Computed values

breaking of the Si-O bond in a cluster model of SiO₂, Si(OSiH₃)₂(OCH₃)-OSiH₃, on reaction with H₃PO₄ in the aqueous phase, with 3 extra explicit water molecules and 1 M etchant, via an associative route by PBE0-D3(BJ)/SMD//B3LYP-D4 (remark: this method missed its lab check; a lower path may exist) → Gibbs energy of activation at 25 °C taken as the largest increase from the reactants or any preceding minimum 75.5 kJ/mol, log₁₀(k_TST/s⁻¹) per bond (25 °C, [etchant] = 1 M) -0.4
reaction Ru(CH2CHCHCH2)(PhEt)* + O* → Ru(cyclo[C(CH2CH2)CHCHCHCHCH])(CH2CHCHCH2)* + OH* on Ru(10-15) precovered with 5.9 O per nm², 1.69 nm² cell, PhEt: ethylbenzene by optB88-vdW//rev-vdW-DF2 (remark: the same calculation in rev-vdW-DF2 missed its lab check on clean surfaces' barriers; the layer rearranges into a higher form than its reference, and a lower one may exist; the search may have missed a lower arrangement of the layer; the clean surface's cell may differ in width; the clean surface's value is doubtful; further bonds break past the saddle) → ΔEa,app (covered − clean), with gas-phase reference states 1.93 eV
wurtzite GaN (P63mc), B on Ga's site next to Ca on Ga's site, charge 0, spin 1/2, about Cs symmetry, nucleus: B with 3 N at 1.45 to 1.54 Å, part of the defect, 2.9 Å from the atom with the most spin by r2SCAN on HSE06 geometries (remark: in a test radical the isotropic part was over 25% off the all-electron value) → ¹¹B isotropic HFCC -0.32 MHz, dipolar hyperfine coupling T of ¹¹B (A∥ = a_iso + 2T) 0.48 MHz
orthorhombic Ag₃Sn (No. 59), D0a with b < c < a, relaxed shear, slip plane (001), shear direction [010] by DFT-r2SCAN → strain energy at 13.1% shear strain 24.7 meV atom⁻¹, strain energy at 14% shear strain 27.1 meV atom⁻¹